DFT results

r2SCAN ΔSCF on r2SCAN+rVV10 geometries predicts that a Ni atom (bonded to 6 C, and to Si and Co of the surface) of intact adsorbed NiCp2 on Si-terminated bare CoSi₂(111) surface (outermost trilayer Si-Co-Si) (coverage 0.91 × 10¹⁴ cm⁻²) (remark: not checked against measurements; partly dissociated, with a bond stretched by over 18%; less sure for a transition metal in a compound) has a core-level Ni 2p3/2 binding-energy shift (relative to Ni bonded to 4 C in gaseous Ni(CO)4, after adding the adsorbate-free surface's work function) of -3.58 eV, an initial-state part of the Ni 2p3/2 shift (relative to Ni bonded to 4 C in gaseous Ni(CO)4, after adding the adsorbate-free surface's work function) of -0.70 eV and a final-state (screening) part of the Ni 2p3/2 shift (relative to Ni bonded to 4 C in gaseous Ni(CO)4, after adding the adsorbate-free surface's work function) of -2.88 eV.

r2SCAN ΔSCF on r2SCAN+rVV10 geometries predicts that a Ni atom (in C3NiO3; bonded to 3 C, and to 3 Ir of the surface) of the adsorbed product of the step Ni(CO)4 → Ni(CO)3* + CO* on adsorbate-free Ir(111) (coverage 0.98 × 10¹⁴ cm⁻²) (remark: not checked against measurements; the product may have lower forms; less sure for a transition metal in a compound) has a core-level Ni 2p3/2 binding-energy shift (relative to Ni bonded to 4 C in gaseous Ni(CO)4, after adding the adsorbate-free surface's work function) of -3.32 eV, an initial-state part of the Ni 2p3/2 shift (relative to Ni bonded to 4 C in gaseous Ni(CO)4, after adding the adsorbate-free surface's work function) of -0.80 eV and a final-state (screening) part of the Ni 2p3/2 shift (relative to Ni bonded to 4 C in gaseous Ni(CO)4, after adding the adsorbate-free surface's work function) of -2.52 eV.

PBEsol ΔSCF on r2SCAN+rVV10 geometries gives a surface Ni atom (bonded to H and 9 Ni, and to S of the adsorbate; 0.1 Å above the adsorbate-free surface's top heavy atom) beside reacted EtSH (split into C2H5S (on Ni) and H (on Ni)) on bare Ni(111) (coverage 1.20 per nm²) (remark: its lab check passed, but had no case like this; other products may be lower; about the mean of a spin-split line) a core-level Ni 2p3/2 binding-energy shift (relative to the substrate's own line) of 0.25 eV.